DFT results

When Zn2AuYGe in I4mm is calculated with vdW-DF-cx, the volume is 18.4 Å³/atom.
When C6H8As2 in P2_1/c is calculated with HISS+SOC, the mean electron mass is 0.52 m_e.
When TaSrO3 in I4/mcm (+1% [110] uniaxial strain) is calculated with DFT (r2SCAN), the mean transverse strain is -0.180 %.
We ran optPBE-vdW on Hf4Nb4Mo in I4/mmm (+1.2% uniaxial strain along [100]) and found that its calculated band gap is 0.00 eV.
We ran MACE-MPA-0 (machine-learned potential) on Sn3SiO8 in I-42m and found that its energy of formation is -1.92 eV/atom.
We ran HSE12s on Al2Cu3La in P6/mmm (remark: doubtful) and found that its density of states within about 0.2 eV of the Fermi level is 0.484 states/eV per atom.
We ran hybrid DFT (HSE06) on VNi2 in I4/mmm and found that its bulk modulus is 233 GPa.
When Al6Ni4RhIr in I4mm is calculated with hybrid DFT (HSE06), the density of states within about 0.4 eV of the Fermi level is 0.297 states/eV per atom.